First-principles data

crystal; space group; functional; plasma frequency [eV]; √⟨v_F²⟩ [×10⁵ m/s]; product of resistivity and mean free path [×10⁻¹⁶ Ω m²]; minimum unscreened plasma frequency [eV]; largest intraband plasma frequency [eV]; figure of merit ρλ along the optimal transport axis [×10⁻¹⁶ Ω m²]
ordered Ba0.5Ca0.5PdAl2; Amm2; r2SCAN; 3.86; 5.91; 20.4; 3.40; 4.26; 17.8
PtMgO2; Cmmm; r2SCAN; 4.83; 5.05; 16.1; 0.53; 6.78; 9.63